Computed values

Crystal & System & Theory & Remark & Stable charge state with the Fermi level at the VBM of orthorhombic Hf0.5Zr0.5O2 [e] & Thermodynamically stable charge state at EF = E_CBM of orthorhombic Hf0.5Zr0.5O2 [e] \\
\hline
V_O near the orthorhombic Hf0.5Zr0.5O2(100)/amorphous SiO2 interface & at a depth of 5.9 Å in orthorhombic Hf0.5Zr0.5O2, measured from interface 1 & r2SCAN & one site in one model; shallow levels aren't counted & 2 & -2 \\
V_O near the orthorhombic Hf0.5Zr0.5O2(100)/amorphous Al2O3 interface & 0.8 Å into the orthorhombic Hf0.5Zr0.5O2 from interface 1, at a site bonded to 1 Al + 1 Hf + 1 Zr & HISS & one site in one model; shallow levels aren't counted & 2 & 0.00 \\